Calculated properties

hexagonal HfSiC2 (P6_3mc), Sb_Si (site 2 of 2), 1 out of 12 by r²SCAN -> substitutional energy 1.89 eV
Pa3As4 (I-43d), P substituting for As, 1 in 16 by PET-OMat-S (machine-learned potential) -> substitutional energy -0.35 eV
orthorhombic Y2Cu4AlGe3 (C222), Sb_Ge (5-fold site), 1 out of 9 by PBEsol -> substitutional energy 0.31 eV
triclinic MgCd2Se3 (P1), N_Se (site 1 of 6), 1 out of 12 by SevenNet-0+D3(BJ) (machine-learned potential) -> substitutional energy 2.38 eV
orthorhombic NbSn5 (Pmma), Ti_Nb, 1 out of 4 by PBEsol -> substitutional energy -0.52 eV
monoclinic PoSbI (C2/m), Si_Sb, 1 out of 12 by r²SCAN+D3(BJ) -> substitutional energy 1.32 eV
tetragonal LaScRhSi2 (I-4m2), Sn_Si, 1 out of 10 by PBEsol -> substitutional energy 0.66 eV
anatase TiO2, Pt_Ti, 1 out of 10 by optB88-vdW (remark: doubtful: it includes the strain energy of another functional's geometry) -> substitutional energy 8.99 eV
tetragonal Ti2Ir2Co2ZnGa (P-4m2), Li_Zn, 1 out of 4 by r²SCAN -> substitutional energy 0.62 eV
triclinic Sc3Te2S2 (P-1), Br_S, 1 out of 10 by PBEsol -> substitutional energy 1.11 eV
trigonal CaZnIn (P31m), Ag_Zn, 1 out of 9 by HSE06 (remark: doubtful: it includes the strain energy of another functional's geometry) -> substitutional energy 0.04 eV
L10 CoPt (P4/mmm), Mo substituting for Pt, 1 in 16 by PBEsol (remark: doubtful) -> substitutional energy 0.17 eV
cubic Ca3GaN (Pm-3m), P_N, 1 out of 7 by r²SCAN+D3(BJ) -> substitutional energy 0.86 eV
monoclinic PbSnSe2 (P2/m), P_Se (site 4 of 4), 1 out of 16 by SevenNet-0 (machine-learned potential) -> substitutional energy 1.12 eV
monoclinic Ta7NbN8 (C2), C_N (site 4 of 4), 1 out of 24 by PBEsol -> substitutional energy 1.75 eV
monoclinic Co3Se4O10Cl2 (C2/m), Ga_Co (site 1 of 2), 1 out of 6 by PBEsol -> substitutional energy -1.82 eV
rhombohedral Ca2Rh3Pt (R-3m), Ag_Rh, 1 out of 12 by HSE06 (remark: doubtful: it includes the strain energy of another functional's geometry) -> substitutional energy 0.33 eV
monoclinic BaAs2P (C2/m), S_P, 1 out of 8 by HSE06 -> substitutional energy 1.12 eV
rhombohedral MnFeBr4 (R-3m), Se_Br (next to 3 Mn), 1 out of 16 by LDA (remark: doubtful: it includes the strain energy of another functional's geometry) -> substitutional energy 1.42 eV
orthorhombic La3Cu (Pnma), K_La (15-fold site), 1 out of 24 by r²SCAN -> substitutional energy 1.44 eV
cubic Nb6WRh (Pm-3), Mn_W, 1 out of 4 by HSE06 -> substitutional energy 1.74 eV
hexagonal Sc3Cu2Zn3 (P-62m), Al_Zn, 1 out of 9 by MACE-MPA-0 (machine-learned potential) -> substitutional energy -0.30 eV
Hf2Pt (Fd-3m), Ti substituting for Hf (14-fold site), 1 in 16 by MACE-MPA-0 (machine-learned potential) -> substitutional energy 0.21 eV
orthorhombic Ti5Si (Cmmm), Mo_Ti (site 1 of 3), 1 out of 30 by LDA (remark: doubtful: it includes the strain energy of another functional's geometry) -> substitutional energy 0.06 eV